Ba$_3$Sc$_2$ZrS$_9$ (P$\bar{3}$m1, #164) | hybrid DFT (HSE06) | calculated E$_g$ 0.00 eV
MgHgS$_2$ (P$\bar{4}$m2, #115) | WC | calculated minimum direct band gap 1.097 eV
Ta4GeSi7 (Pmm2) | HISS | calculated E$_g$ 0.00 eV
barium zinc oxysulfide (BaZnOS) (Cmcm, #63) | DFT (PBEsol) | formation energy from the elements -1.88 eV/atom
LaTiPd$_2$ (P4/mmm, #123) | rev-vdW-DF2 | N(E) within ~0.2 eV of E$_F$ 0.890 states/eV per atom | Fermi velocity averaged over the Fermi surface 3.687 10⁵ m/s
Sc2InAlC (P4/mmm) | MS2 (remark: doubtful: it includes the strain energy of another functional's geometry) | formation energy from the elements -0.55 eV/atom
LuPdCuSn (F-43m) | DFT (PBEsol) | bulk modulus K 120 GPa
LaY3Sb2Se2 (Pm), -0.5% biaxial strain in the (100) plane | PET-OMAD-S (machine-learned potential) | lowest zone-centre optic mode frequency (negative when imaginary) 54.34 cm-1
YCoC$_2$ (Amm2, #38) | DFT (LDA) | formation energy from the elements -0.46 eV/atom
La$_3$LuS$_6$ (P3m1, #156) | DFT (r2SCAN) | electron band mass 0.81 m_0
MgZr$_3$Pt$_2$CuAl$_2$ (Amm2, #38) | hybrid DFT (HSE06) | mean atomic volume 17.7 Å^3/atom
MgK$_2$ZnF$_6$ (Fm$\bar{3}$m, #225) | optB86b-vdW | electron band mass 0.53 m_0
Rb$_4$Li$_2$BiSb (Amm2, #38) | WC (remark: doubtful: it includes the strain energy of another functional's geometry) | E$_{mix}$ (ref. Rb$_2$LiBi and Rb$_2$LiSb, both Cmcm) 0.303 meV per atom
SrPb$_5$Te$_6$ (C2/m, #12), 1.5 GPa | hybrid DFT (HSE06) | calculated minimum direct band gap 1.488 eV
Ba3Mg2As4 (C2/m) | PET-OMAD-S+D3(BJ) (machine-learned potential) | mean atomic volume 27.4 Å^3/atom
BaIr$_2$Ni (R3m, #160) | DFT (PBEsol) | bulk modulus K 109 GPa